Computed values

Q: What does r2SCANh give for C6H10N2O4 (space group No. 72)?
A: The calculated band gap is 2.24 eV.

Q: What does HSE06 give for ZrNiGe4 (space group P4/mmm) (+2% biaxial strain in the (001) plane)?
A: The calculated band gap is 0.00 eV.